Calculated properties

compound, system, theory, remark, ¹⁷O quadrupolar coupling constant C_Q [MHz]
amorphous InGaZnO₄, "O atom (bonded to 1 In, 1 Ga and 2 Zn at 1.88 to 2.44 Å), non-defective cell, melt-quench realization 7", HSE06 on r2SCAN geometries, "such values missed their lab check; a learned potential made the glass; the sign means little, as η is near 1", -2.22